First-principles data

| Formula | Symmetry | Case | Method | Remark | Result | experimental value |
|---|---|---|---|---|---|---|
| CuAu-ordered InGaSb2 | - | (001) in-plane biaxial strain of +0.5% | PBE | - | theoretical band gap 0.00 eV | unstrained Ga0.5In0.5Sb (alloy, F-43m): band gap 0.43 eV |
| rhombohedral lanthanum ferrite | - | - | PBEsol | - | lattice constant a 5.551 Å; lattice constant c 13.27 Å; density 6.833 g/cm³; mean distance to the nearest neighbour 2.065 Å; shortest distance from La to its first shell of neighbours 2.379 Å; longest distance from La to its first shell of neighbours 2.379 Å | LaFeO3 (orthorhombic, Pnma): density 6.63 g/cm³ |
| cadmium thiogallate (CdGa2S4) | - | +3% strain along the [100] axis, no transverse cell relaxation | PBEsol | - | theoretical band gap 2.00 eV | unstrained CdGa2S4 (I-4): band gap 3.44 eV (single crystal, photoelectric measurements) |
| MoWN2 | P-3m1, no. 164 | -1.2% uniaxial deformation along [0001] | PW91 | - | density of states within about 0.2 eV of the Fermi level 0.440 states/eV per atom; mean Fermi velocity 7.246 10⁵ m/s | - |
| ferroelectric LiNbO3 | R3c | started as Cc | SevenNet-0 (machine-learned potential) | - | energy relative to the C2/m structure -57.11 meV/atom | - |
| MgCd2S2Se | P3m1, no. 156 | (11-20) in-plane biaxial strain of -0.8% | PBEsol | - | theoretical band gap 1.01 eV | - |
| Mn2Au | I4/mmm, no. 139 | - | SevenNet-0 (machine-learned potential) | not the ground state; doubtful: it relaxed to a cell whose proportions differ from the given one's by over 8%; without LO-TO splitting | highest zone-center phonon 308 cm⁻¹ | - |
| GeSi3 | P-4m2 | +1.5% biaxial strain in the (100) plane | r²SCAN | - | volume 21.2 Å³ per atom | - |
| YAu4Al8 | I4/mmm, no. 139 | - | PBEsol | - | theoretical band gap 0.00 eV | - |
| CoAg | P-6m2, no. 187 | -3.6% uniaxial deformation along [11-20] | LDA | - | mean transverse strain 1.247 % | - |
| Fe2CoPd | Cmmm, no. 65 | - | EAM (force field) | - | volume 12.5 Å³ per atom | - |
| Mo6RuNi | Pm-3, no. 200 | -3% uniaxial deformation along [001] | PBEsol | - | density 10.61 g/cm³; mean distance to the nearest neighbour 2.487 Å; shortest distance from Mo to its first shell of neighbours 2.363 Å; longest distance from Mo to its first shell of neighbours 3.001 Å; mean transverse strain 0.789 % | - |
| SiGe | R-3m, no. 166 | - | GFN1-xTB (tight binding) | - | lowest optical phonon at the zone centre (negative if imaginary) 64.67 cm⁻¹ | - |
| cubic spinel zinc indate | - | -2.4% uniaxial deformation along [001] | HSE06@PBE | - | theoretical band gap 2.65 eV | - |
| TiTaWCo9 | P3m1 | +2.4% uniaxial strain along [0001], other dimensions held | revTPSS | - | density of states within about 0.4 eV of the Fermi level 0.967 states/eV per atom | - |
| RhPtCo3Al10 | Pm, no. 6 | - | PBE | doubtful: it includes the strain energy of another functional's geometry | formation energy -0.51 eV per atom | - |